DFT results

Compound, Symmetry, Functional, Result
Zr4AgCu, Cmmm, optPBE-vdW, average volume per atom 20.7 Å³ per atom
In2GaAs3, "Imm2, No. 44", vdW-DF3-opt2, formation energy from the elements -0.24 eV atom⁻¹